DFT results

[r2SCAN meta-GGA] Ag3PS4 (Pmn21): net moment = 0.00 μB/atom